{"formula": "Ni₃InAs", "sg": "Pmmn", "xc": "DFT (r2SCAN)", "3d-projected local density of states at the Fermi level per eV per nickel atom": 0.56, "5s-projected local density of states at the Fermi level per eV per indium atom": 0.071, "5p-projected local density of states at the Fermi level per eV per indium atom": 0.21, "4s-projected local density of states at the Fermi level per eV per arsenic atom": 0.049, "4p-projected local density of states at the Fermi level per eV per arsenic atom": 0.32}
{"formula": "Fr₂NpCl₆", "sg": "P3̄m1", "xc": "r²SCAN+rVV10 shifted to the HSE06 gap", "photon energy hν at the 1 per micron onset of direct absorption [eV]": 4.85, "calculated absorption onset relative to the band gap [eV]": 1.16, "photon energy hν at the 10 per micron onset of direct absorption [eV]": 4.93, "direct-transition absorption coefficient α(589 nm) [per μm]": 0.00, "maximum theoretical PV efficiency for a 0.5-micrometer-thick absorber (direct absorption only) [%]": 0.1}